DFT results

Al5P4As (space group Cm), (010) surface, 7.8 Å film | DFT-LDA (remark: doubtful: it includes the strain energy of another functional's geometry) | surface energy σ 1.02 J/m^2
(11-20) CoCu3 surface (space group P-6m2), 5.0 Å thick film | r2SCAN meta-GGA | surface energy σ 1.96 J/m^2
(110) Be2SeTe surface (space group I-42d), 5.7 Å thick film | WC (remark: doubtful: it includes the strain energy of another functional's geometry) | surface energy σ 0.74 J/m^2
(010) LaAu3Ge surface (space group Cm), 13.0 Å thick film | PET-OMat-S (machine-learned potential) | surface energy σ 0.80 J/m^2
(101) Th2Ge surface (space group I4/mcm), 9.3 Å thick film | r2SCAN+rVV10 | surface energy σ 1.55 J/m^2
KICl2 (space group P63/mmc), (11-20) surface, 10.0 Å film | r2SCAN meta-GGA | surface energy σ 0.10 J/m^2
(010) AgIn5 surface (space group Cmmm), 6.5 Å thick film | r2SCAN meta-GGA | surface energy σ 0.39 J/m^2
(0001) Pd3S2 surface (space group R32), 10.3 Å thick film | optB88-vdW (remark: doubtful: it includes the strain energy of another functional's geometry) | surface energy σ 0.89 J/m^2
(010) CsInBr3 surface (space group P-1), 22.5 Å thick film | TPSS (remark: doubtful: it includes the strain energy of another functional's geometry) | surface energy σ 0.08 J/m^2
(101) Ca5Pd4Ag surface (space group P4/mmm), 3.4 Å thick film | r2SCAN+SOC (remark: doubtful: it includes the strain energy of another functional's geometry) | surface energy σ 0.98 J/m^2
(010) Cu2HfS3 surface (space group P21/m), 3.6 Å thick film | optB88-vdW (remark: doubtful: it includes the strain energy of another functional's geometry) | surface energy σ 0.50 J/m^2
(110) AgTeF6 surface (space group Fm-3m), 9.1 Å thick film | DFT (PBEsol) | surface energy σ 0.19 J/m^2
Ta3Nb5 (space group P4/mmm), (110) surface, 9.3 Å film | DFT (PBEsol) | surface energy σ 2.40 J/m^2
MgY3Ir2RhZn2 (space group Amm2), (010) surface, 12.3 Å film | r2SCAN+SOC (remark: doubtful: it includes the strain energy of another functional's geometry) | surface energy σ 1.52 J/m^2
(110) BeHgS2 surface (space group I-42d), 3.8 Å thick film | r2SCAN meta-GGA | surface energy σ 0.33 J/m^2
KMnCl3 (potassium manganese trichloride) (space group P4/mbm), (100) surface plane, 3.4 Å thick film | DFT (PBEsol) (remark: not the ground state) | surface energy σ 0.23 J/m^2
MgPtO3 (space group R3c), (11-20) surface, 7.7 Å film | r2SCAN meta-GGA | surface energy σ 2.10 J/m^2
(100) ScAu8Ag2 surface (space group C2/m), 21.4 Å thick film | PET-MAD-S 1.6 (machine-learned potential) | surface energy σ 1.02 J/m^2
(11-20) In3PSb2 surface (space group P-3m1), 6.0 Å thick film | HSE06 hybrid DFT (remark: doubtful: it includes the strain energy of another functional's geometry) | surface energy σ 0.54 J/m^2
(110) RuIr4Co3 surface (space group P4/mmm), 5.6 Å thick film | DFT (PBEsol) | surface energy σ 3.33 J/m^2
(101) Pt4Pd5Ge4 surface (space group I4/m), 3.7 Å thick film | r2SCAN meta-GGA | surface energy σ 1.37 J/m^2
(10-10) La2Fe3 surface (space group P-3m1), 3.5 Å thick film | PET-OMat-S (machine-learned potential) | surface energy σ 1.26 J/m^2
(10-11) Fe3Ge2 surface (space group R-3m), 8.3 Å thick film | MACE-MPA-0 (machine-learned potential) | surface energy σ 1.33 J/m^2
Ce2N2Se (space group P-3m1), (10-11) surface, 9.1 Å film | DFT (PBEsol) | surface energy σ 1.30 J/m^2